Computed values

rev-vdW-DF2 predicts that the band of the O-H stretch of OH bonded to Si (one mode per cell) at the reacting site before the step O-MoOCl3* + H2O → O-MoOCl2(OH)* + HCl (earlier: MoOCl4 binds at O-H and loses Cl as HCl) on α-cristobalite SiO2(101) with 4.9 single silanols per nm² (1.6 nm² cell) (remark: such values missed their lab check in r2SCAN+rVV10) has a wave number (harmonic) of 3677 cm^-1.

PBEsol at r2SCAN's lattice predicts that the Zr-Al pair (Zr_La–Al_La) in hexagonal lanthana (P-3m1) (charge -1, C1 symmetry, local vibrational mode: the 3rd highest of 4 found about its light atoms, mostly of atoms other than the defect's Al) (remark: its lab check passed, but had no case like this) has a wave number within the harmonic approximation of 631 cm^-1.

RPBE at r2SCAN's lattice gives the Mn-B pair (Mn_Ga–B_Ga) in gallium(III) nitride (charge 0, C1 symmetry, local vibrational mode: the 3rd highest of 9) (remark: may lie within the host's longitudinal optical band) a wave number within the harmonic approximation of 745 cm^-1.

HSE06 at r2SCAN's lattice predicts that Al on Si's site next to B on C's site in 4H-SiC (P63mc) (4H polytype, charge +4, C3v symmetry, local vibrational mode: the highest of 2, mostly of atoms other than the defect's B, 2-fold degenerate, in a phonon gap) (remark: its lab check passed, but had no case like this) has a wave number within the harmonic approximation of 690 cm^-1.

GGA-PBEsol predicts that C on S's site next to a vacancy of S in 2H-WS2 (P63/mmc) (2H polytype, at the measured lattice, charge 0, C3v symmetry, local vibrational mode: the highest of 2, 2-fold degenerate) has a wave number within the harmonic approximation of 768 cm^-1.

r2SCAN+rVV10 gives a gain peak (mostly the symmetric C-H stretch of CH3 bonded to N) in the infrared difference spectrum (after less before, reacting groups only, field normal to the surface, 20 cm-1 line width) of the step Si-H* + Mo(NtBu)2(NMe2)2 → Si-Mo(NtBu)2(NMe2)* + HNMe2 on H-passivated Si(100)-2×1 surface made up of H–Si–Si–H dimers (1.2 nm² cell) (remark: the product may have lower forms) a wave number (harmonic) of 2956 cm^-1.

rev-vdW-DF2 gives the band of the O-H stretch of OH bonded to three Al (one mode per cell) at the reacting site after the step O-H* + HfCl4 → O-HfCl3* + HCl on hydroxylated α-Al2O3(1-102) slab bearing 4.1 terminal and 4.1 bridged OH per square nanometer of surface (1.2 nm² cell) (remark: such values missed their lab check in r2SCAN+rVV10; the product may have lower forms) a wave number (harmonic) of 3637 cm^-1.

PBEsol at r2SCAN's lattice predicts that the Si-C pair (Si_Hf–C_O) in ordered Hf0.5Zr0.5O2 (Pc) (polar orthorhombic phase, Hf and Zr in alternate (001) planes, charge -2, at a 4-fold site of O, C1 symmetry, local vibrational mode: the highest of 3) (remark: its lab check passed, but had no case like this; the structure may be metastable in r2SCAN) has a wave number within the harmonic approximation of 878 cm^-1.

r2SCAN+rVV10 gives a gain peak (mostly the Si-H stretch of SiH bonded to three Si) in the infrared difference spectrum (after less before, reacting groups only, field normal to the surface, 20 cm-1 line width) of the step AsH3(g) → AsH2* + H* (at the two atoms of one dimer (bare Si and bare Si)) on adsorbate-free Si0.75Ge0.25(001)-2×1 (2.4 nm² cell) (remark: the product may have lower forms) a wave number (harmonic) of 2160 cm^-1.

r2SCAN+rVV10 predicts that the band of the symmetric C-H stretch of CH2 bonded to C and Ir (one mode per cell) at the reacting site after the step Pt(MeCp)Me3 → C9H15Pt* + H* (Pt(MeCp)Me3 dissociates at a C-H bond of the ring's methyl) on bare Ir(111) (1.0 nm² cell) (remark: such values missed their lab check in r2SCAN+rVV10; the product may have lower forms) has a wave number (harmonic) of 3057 cm^-1, an anharmonicity-corrected wavenumber (Morse model) of 2925 cm^-1 and a vibrational wavenumber in the harmonic approximation with hydrogen exchanged for deuterium of 2220 cm^-1.

HSE06-D3(BJ) predicts that the band of the antisymmetric N-H stretch of weakly hydrogen-bonded NH2 bonded to Si (3 modes per cell) at the reacting site before the step N-H* + RuCp2 → N-Ru(C5H5)* + CpH on β-Si3N4(0001) with 6.0 NH2 and 6.0 NH per nm² (1.5 nm² cell) (remark: such values missed their lab check in r2SCAN+rVV10) has an intensity-weighted mean harmonic frequency of 3652 cm^-1.

PBEsol at r2SCAN's lattice gives the Y-N pair (Y_Hf–N_O) in orthorhombic hafnia (Pca21) (charge 0, at a 3-fold site of O, C1 symmetry, local vibrational mode: the only one) (remark: its lab check passed, but had no case like this; may lie within the host's longitudinal optical band) a wave number within the harmonic approximation of 821 cm^-1.

r2SCAN+rVV10 predicts that the band of the C-H stretch of CH3 bonded to C (the higher in wavenumber of 2 such; one mode per cell) at the reacting site after the step ZnEt2 → ZnEt* + Et* on clean Mo(110) (1.1 nm² cell) (remark: such values missed their lab check in r2SCAN+rVV10; the product may have lower forms) has a wave number (harmonic) of 3044 cm^-1, an anharmonicity-corrected wavenumber (Morse model) of 2913 cm^-1 and a vibrational wavenumber in the harmonic approximation with hydrogen exchanged for deuterium of 2209 cm^-1.

RPBE at r2SCAN's lattice gives the H-Y pair (H_i–Y_Ca) in cubic calcium fluoride (Fm-3m) (charge 0, C4v symmetry, local vibrational mode: the 3rd highest of 3, mostly of atoms other than the defect's H) (remark: may lie within the host's longitudinal optical band) a wave number within the harmonic approximation of 453 cm^-1.

r2SCAN+rVV10 predicts that a gain peak (mostly the O-H stretch of OH bonded to Ga) in the infrared difference spectrum (after less before, reacting groups only, field normal to the surface, 20 cm-1 line width) of the step O-Si(SiCl3)Cl2* + H2O → O-Si(SiCl3)Cl(OH)* + HCl (earlier: Si2Cl6 binds at O-H and loses Cl as HCl; SiCl3 = trichlorosilyl) on amorphous InGaZnO4 surface model (OH coverage = 6.9 nm⁻²) (1.2 nm² cell) (remark: such values missed their lab check in r2SCAN+rVV10; one small patch, and a learned potential made the glass; the product may have lower forms) has a wave number (harmonic) of 3781 cm^-1.

HSE06 at r2SCAN's lattice predicts that the N-N pair (N_i–N_i) in aluminum nitride (charge -2, Cs symmetry, local vibrational mode: the highest of 2) has a wave number within the harmonic approximation of 1093 cm^-1.

GGA-PBEsol gives the band of the twist of CH2 bonded to C and three Ru (one mode per cell) at the reacting site after the step ZnEt2 → ZnEt* + Et* on bare Ru(0001) (1.0 nm² cell) (remark: such values missed their lab check in r2SCAN+rVV10; the product may have lower forms) a wave number (harmonic) of 1380 cm^-1.

HSE gives Cl on S's site next to O on S's site in 2H-MoS2 (P63/mmc) (2H polytype, at the measured lattice, charge 0, Cs symmetry, local vibrational mode: the 2nd highest of 3) a wave number within the harmonic approximation of 511 cm^-1.

PBEsol at r2SCAN's lattice gives the N-Al pair (N_O–Al_Sn) in rutile stannic oxide (charge +4, C1 symmetry, local vibrational mode: the 3rd highest of 6 found about its light atoms, mainly a stretch of O-Al) (remark: its lab check passed, but had no case like this; the defect has a further local mode, which wasn't calculated) a wave number within the harmonic approximation of 834 cm^-1.

r2SCAN+rVV10 gives the band of the N-H stretch of weakly hydrogen-bonded NH bonded to three Ti (4 modes per cell) at the reacting site after the step N-H* + MoO2Cl2 → N-MoO2Cl* + HCl on NH-terminated TiN(111), with NH occupying all the next-layer N sites (0.9 nm² cell) (remark: such values missed their lab check in r2SCAN+rVV10; an idealized termination; the product may have lower forms) an intensity-weighted mean harmonic frequency of 3466 cm^-1 and a vibrational wavenumber in the harmonic approximation with hydrogen exchanged for deuterium of 2535 cm^-1.

HSE06 at r2SCAN's lattice predicts that the N-Cu pair (N_O–Cu_Zn) in zinc(II) oxide (charge 0, Cs symmetry, local vibrational mode: the only one, mainly a stretch of Cu-N) (remark: its lab check passed, but had no case like this; may lie within the host's longitudinal optical band) has a wave number within the harmonic approximation of 658 cm^-1.

r2SCAN+rVV10 predicts that the band of the C-H stretch of CH3 bonded to N (3 modes per cell) at the reacting site after the step C-H* + Hf(NMe2)4 → C-Hf(NMe2)3* + HNMe2 on diamond C(111):H surface (one H per top-layer C) (0.9 nm² cell) (remark: the product may have lower forms) has an intensity-weighted mean harmonic frequency of 3118 cm^-1, an anharmonicity-corrected wavenumber (Morse model) of 2988 cm^-1 and a vibrational wavenumber in the harmonic approximation with hydrogen exchanged for deuterium of 2302 cm^-1.

rev-vdW-DF2 predicts that the band of the Ge-H stretch of GeH bonded to Ge and two Si (one mode per cell) at the reacting site after the step O-H* + SiMe3(NMe2) → O-SiMe3* + HNMe2 on Si0.5Ge0.5(100), with OH on each dimer's Si and H on its Ge, on alternate sides of the row (1.2 nm² cell) (remark: one random arrangement of the alloy; the product may have lower forms) has a wave number (harmonic) of 1978 cm^-1.

r²SCAN predicts that the H-Al pair (H_i–Al_Mg) in magnesia (charge 0, Cs symmetry, local vibrational mode: the 2nd highest of 4) has a wave number within the harmonic approximation of 1738 cm^-1, a harmonic vibrational frequency (78-site supercell, single k-point) of 1737 cm^-1 and a harmonic LVM frequency ω after D-for-H substitution at the defect of 1249 cm^-1.

r2SCAN+rVV10 gives the band of the symmetric C-H stretch of CH3 bonded to N (the lower in wavenumber of 2 such; one mode per cell) at the reacting site after the step Hf(NEtMe)4 → Hf(NEtMe)3* + NEtMe* on clean Ge(100)-p(2×2) with buckled dimers (1.3 nm² cell) (remark: the product may have lower forms) a wave number (harmonic) of 2937 cm^-1, an anharmonicity-corrected wavenumber (Morse model) of 2805 cm^-1 and a vibrational wavenumber in the harmonic approximation with hydrogen exchanged for deuterium of 2108 cm^-1.

HSE predicts that the Re-P pair (Re_W–P_Se) in 2H-tungsten diselenide (2H polytype, at the measured lattice, charge 0, Cs symmetry, local vibrational mode: the 3rd highest of 3) has a wave number within the harmonic approximation of 339 cm^-1.

r²SCAN gives the Si-Ca pair (Si_Ga–Ca_Ga) in monoclinic gallium(III) oxide (charge 0, at a 6-fold site of Ga and a 4-fold site of Ga, C1 symmetry, local vibrational mode: the 3rd highest of 4, mainly a stretch of O-Si) (remark: its lab check passed, but had no case like this; may lie within the host's longitudinal optical band) a wave number within the harmonic approximation of 853 cm^-1, a harmonic frequency with the defect's ²⁸Si replaced by ³⁰Si of 844 cm^-1 and a ¹⁸O-labelled mode wavenumber in the harmonic approximation (label replacing one ¹⁶O at 1.66 Å from the Si of the defect) of 843 cm^-1.

r²SCAN predicts that the vacancy-N pair (V_In–N_O) in c-indium(III) oxide (charge 0, C1 symmetry, local vibrational mode: the highest of 2, mainly a stretch of O-N) (remark: its lab check passed, but had no case like this) has a wave number within the harmonic approximation of 1453 cm^-1, a harmonic frequency ω with nitrogen-15 substituted for the defect's nitrogen-14 atom of 1426 cm^-1 and a ¹⁸O-labelled mode wavenumber in the harmonic approximation (label replacing one ¹⁶O at 1.25 Å from the N of the defect) of 1416 cm^-1.

PBEsol at r2SCAN's lattice gives the H-H pair (H_i–H_i) in aluminum arsenide (charge 0, nearly D2d symmetry, local vibrational mode: the 3rd highest of 3, mainly a rattling of the whole H2 molecule) a harmonic vibrational frequency (64-site supercell, single k-point) of 521 cm^-1.

r2SCAN+rVV10 predicts that the band of the antisymmetric Mo-O stretch of O bonded to In and Mo (one mode per cell) at the reacting site after the step MoO2Cl2 → MoO2Cl* + Cl* on adsorbate-free InAs(110) (1.6 nm² cell) (remark: the product may have lower forms) has a wave number (harmonic) of 870 cm^-1.